Q: What does EAM (force field) give for tetragonal NiAu₃ (space group P4/mmm)?
A: The lowest optical phonon at the zone centre (negative if imaginary) is 65.11 cm⁻¹.

Task: estimate the DFT (r2SCAN) result for monoclinic yttrium niobate (space group P2/c).
Answer: mean electron effective mass 1.99 electron masses

Q: What does PET-OMat-S (machine-learned potential) give for orthorhombic Zn₃TeS₂ (space group I2₁2₁2₁)?
A: The lowest optical phonon at the zone centre (negative if imaginary) is 49.77 cm⁻¹.

Task: estimate the SevenNet-l3i5 (machine-learned potential) result for tetragonal Rh₂NiSb (space group I4/mmm).
Answer: elastic constant C44 61.06 GPa, Poisson's ratio (Hill average) 0.392, longitudinal speed of sound in a polycrystal 4.878 km/s, transverse speed of sound in a polycrystal 2.056 km/s and elastic Debye temperature 281.3 K

Task: estimate the hybrid DFT (HSE06) result for double perovskite Ba₂InSbO₆.
Answer: theoretical band gap 2.7 eV

Q: What does DFT (PBEsol) give for rhombohedral SrAu₂Al (space group R3̄m) (remark: without LO-TO splitting)?
A: The highest zone-center phonon frequency is 277 cm⁻¹.

Q: What does DFT (PBEsol) give for cubic Na₃TeF (space group Pm3̄m) (biaxial ε_∥ = -1.6%, (001) plane)?
A: The volume is 20 Å³ per atom.

Task: estimate the DFT (LDA) result for orthorhombic SrCaMgAsBi (space group Cmc2₁).
Answer: volume 28 Å³ per atom

Q: What does PET-OMat-S (machine-learned potential) give for monoclinic Au₂AgNiIn₂ (space group C2) ((010) in-plane biaxial strain of +3%, no out-of-plane cell relaxation)?
A: The lowest optical phonon at the zone centre (negative if imaginary) is 30.10 cm⁻¹.

Task: estimate the LDA (VWN) result for TiNbSe4 (space group P2/m).
Answer: theoretical band gap 0.0 eV

Experiment gives BaO (cubic, Fm-3m) a density of 5.992 g/cm³ (single crystal, 298 K).
Q: What does DFT (r2SCAN) give for hexagonal barium oxide (space group P6₃/mmc)?
A: The lattice constant a is 4.537 Å, the lattice constant c is 5.574 Å, the density is 5.124 g/cm³ and the mean distance to the nearest neighbour is 2.619 Å.

Task: estimate the DFT (r2SCAN) result for tetragonal MnIr₃ (space group P4/mmm) (remark: not the ground state).
Answer: volume 14 Å³ per atom

Q: What does hybrid DFT (HSE06) give for cubic Ba₂GaSbO₆ (space group Fm3̄m) (remark: without LO-TO splitting)?
A: The highest zone-center phonon frequency is 750 cm⁻¹.

Task: estimate the PET-OMAD-S (machine-learned potential) result for full-Heusler LiIrGa₂.
Answer: shear modulus (Hill average) 33.90 GPa, Young's modulus (Hill average) 93.43 GPa, elastic constant C11 137.6 GPa, elastic constant C12 122.8 GPa, elastic constant C44 81.02 GPa and Poisson's ratio (Hill average) 0.378

Task: estimate the HSE03 result for NbO (space group Pm-3m) (at 7.5 GPa).
Answer: density of states within about 0.2 eV of the Fermi level 0.276 states/eV per atom

Task: estimate the DFT (PBEsol) result for hexagonal Ta₅NbN₆ (space group P6̄2m).
Answer: volume 10 Å³ per atom